DFT results

MoN in Pnma, O trapped at a vacancy of N, O next to 6 Mo and 3 N by DFT (r2SCAN) => d_min(O-Mo) 2.22 Å, d_min(O-N) 2.79 Å, O–vacancy distance (vacancy on the nearest ideal N site) 0.07 Å